Computed values

Co2AgCu (space group Cm)
functional: SevenNet-l3i5 (machine-learned potential)
ΔEf: 0.15 eV/atom

C22H32Te4 (space group P-1)
functional: PBEsol+D3(BJ)
remark: doubtful: it includes the strain energy of another functional's geometry
ΔEf: 0.00 eV/atom

Na3SbTe4 (space group Cmmm)
functional: DFT-r2SCAN
ΔEf: -0.59 eV/atom

ZrTi2SnTe8 (space group P2)
functional: r2SCAN+rVV10
remark: doubtful: it includes the strain energy of another functional's geometry
ΔEf: -0.68 eV/atom

AgAlPbSe4 (space group I-4)
functional: SCAN+rVV10
remark: doubtful: it includes the strain energy of another functional's geometry
ΔEf: -0.42 eV/atom

PbPd6Bi (space group Cmmm), Cmmm ordered phase
functional: vdW-DF2
remark: doubtful: it includes the strain energy of another functional's geometry
ΔEf: -0.05 eV/atom

Sn3Te4 (space group C2/m)
functional: MACE-MPA-0 (machine-learned potential)
remark: doubtful
ΔEf: -0.27 eV/atom

CaCoCuSi2 (space group I-4m2)
functional: DFT-HSE06
remark: doubtful: a missing or small moment may come from starting with too little spin, or none
ΔEf: -0.26 eV/atom

In2Al2NAs3 (space group P3m1)
functional: DFT-HSE06
remark: doubtful: it includes the strain energy of another functional's geometry
ΔEf: -0.18 eV/atom

KAg3CdC6N6 (space group P312)
functional: MS1
ΔEf: 0.23 eV/atom

Ru2MoCrN4 (space group P-6m2)
functional: RPA@r2SCAN
ΔEf: 0.10 eV/atom

LaOs2Zn2C (space group P4/mmm)
functional: PET-OMat-S (machine-learned potential)
ΔEf: -0.17 eV/atom

Cd2SnS3 (space group C2/m), C2/m ordered phase
functional: DFT-PBEsol
ΔEf: -0.53 eV/atom

Li2ZnGeS4 (space group Ama2)
functional: DFT-r2SCAN
remark: doubtful: it includes the strain energy of another functional's geometry
ΔEf: -1.04 eV/atom

TaRh (space group Pmma)
functional: AM05
remark: doubtful: it includes the strain energy of another functional's geometry
ΔEf: -0.43 eV/atom

Cd2LaNi (space group Cmcm)
functional: DFT-r2SCAN
ΔEf: -0.37 eV/atom

Zn4N (space group Pm-3m)
functional: DFT-PBEsol
ΔEf: 0.36 eV/atom

NbMo15 (space group Pm-3m)
functional: PET-OMAD-S (machine-learned potential)
ΔEf: -0.02 eV/atom

AuS (space group Fm-3m)
functional: HSE06+D3(BJ)
remark: doubtful: it includes the strain energy of another functional's geometry
ΔEf: 0.21 eV/atom

Cs3SbO4 (space group Imm2)
functional: PBEsol+D3
remark: doubtful: it includes the strain energy of another functional's geometry
ΔEf: -1.67 eV/atom

NbV4Co (space group F-43m)
functional: GAM
remark: doubtful
ΔEf: 0.22 eV/atom

TiSnSSe3 (space group Cm)
functional: HSE06+D3(BJ)
remark: doubtful: it includes the strain energy of another functional's geometry
ΔEf: -0.83 eV/atom

Cd2Be4Se3S3 (space group P1)
functional: DFT-PBEsol
ΔEf: -0.79 eV/atom

Ba2SbTaO6 (space group C2/m)
functional: DFT-PBEsol
ΔEf: -2.64 eV/atom

SnSiP2 (space group I-42d)
functional: r2SCAN-L
remark: doubtful: it includes the strain energy of another functional's geometry
ΔEf: 0.05 eV/atom

Cs3BiBr6 (cesium hexabromobismuthate(III)) (space group Fm-3m)
functional: DFT-r2SCAN
ΔEf: -1.66 eV/atom

SnSi5C2 (space group Pmm2)
functional: DFT-HSE06
remark: doubtful: it includes the strain energy of another functional's geometry
ΔEf: 0.57 eV/atom

Na2O (space group P42/mnm)
functional: DFT-PBEsol
ΔEf: -1.17 eV/atom
lab value: Na2O (anti-fluorite, Fm-3m): formation enthalpy = -99.4 kcal/mol (298 K)

Sr2Pt3LiBi4 (space group P-4m2)
functional: r2SCAN+SOC
ΔEf: -0.59 eV/atom

SiPb (space group I-4m2)
functional: DFT-PBEsol
ΔEf: 0.49 eV/atom

AuAlF5 (space group P4/n)
functional: r2SCAN-L
remark: doubtful: it includes the strain energy of another functional's geometry
ΔEf: -2.32 eV/atom

LaHfPO6 (space group P312)
functional: MACE-MPA-0 (machine-learned potential)
ΔEf: -3.02 eV/atom